{"compound": "Ba5Ir2O9", "space_group": "P321", "method": "r²SCAN", "mean atoms-in-molecules (AIM) basin volume for Ba [Å3]": 23.8, "mean atoms-in-molecules (AIM) basin volume for Ir [Å3]": 11.8, "mean atoms-in-molecules (AIM) basin volume for O [Å3]": 13.7}
{"compound": "CrSnF5", "space_group": "Immm", "method": "r2SCAN+U", "electron effective mass [m0]": 1.60}